When GaBi (C2/m) is calculated with r2SCAN+rVV10, the calculated band gap with spin-orbit coupling is 0.00 eV.
When FeHC₅O₄ (C2/m) is calculated with r2SCAN meta-GGA, the bulk over shear modulus is 2.24, the longitudinal sound speed is 6.18 km/s, the transverse sound speed is 3.27 km/s, the mean sound speed is 3.65 km/s, the Debye temperature is 503 K and the minimum lattice thermal conductivity is 1.5 W/(m K).
We ran r2SCAN+U on MoS₃O₉ (Cc) and found that its distance to the next valence band of its spin is 0.10 eV.
We ran r2SCAN+U on Li₆MnFe₃P₆O₂₄ (P1) and found that its volume is 11 Å³/atom.
We ran r2SCAN shifted to the HSE06 gap on MoNa₃O₄Cl (P4/nmm) and found that its refractive index at 589 nm (across c) is 1.74 and its refractive index at 589 nm (along c) is 1.78.
We ran r2SCAN+U on MnNa₆O₄ (P6₃mc) and found that its field gradient Vzz (Mn) is -1.04 ×10²¹ V/m², its field gradient's asymmetry (Mn) is 0.00, its quadrupole coupling size (Mn) is 8.27 MHz and its highest NQR line (Mn) is 2.48 MHz.
When Ga₂Ca₃O₆ (I4/mmm) is calculated with r2SCAN shifted to the HSE06 gap, the refractive index at long wavelengths is 1.87, the electronic permittivity is 3.48, the refractive index at 589 nm is 1.90, the birefringence at long wavelengths is 0.018, the birefringence at 589 nm is 0.023 and the Abbe number is 36.
We ran r2SCAN meta-GGA on SnZr₄AsN₂ (P-6m2) and found that its states at Fermi level with spin-orbit coupling is 0.32 per eV per atom.
When SnGa₃Pt₄Sr₂ (P-4m2) is calculated with r2SCAN meta-GGA, the reflectance (450 nm) is 55 %, the reflectance (550 nm) is 64 %, the reflectance (633 nm) is 65 % and the reflectance (650 nm) is 64 %.
When Pd₅TaAs (P4/mmm) is calculated with r2SCAN meta-GGA, the states at Fermi level with spin-orbit coupling is 0.61 per eV per atom.
We ran GW (G0W0@r2SCAN) on TaBi₃O₇ (P-1) and found that its calculated least direct gap is 4.16 eV, its quasiparticle weight at valence top is 0.77, its quasiparticle weight at conduction bottom is 0.81, its calculated band gap with spin-orbit coupling is 3.56 eV and its calculated least direct gap with spin-orbit coupling is 3.66 eV.
We ran r2SCAN meta-GGA on Nb2Ni3Ga (Fmmm) and found that its electrons per atom (filled shells, Ga 4p) is 2.5 and its band centre from the Fermi level (filled shells, Ga 4p) is -3.47 eV.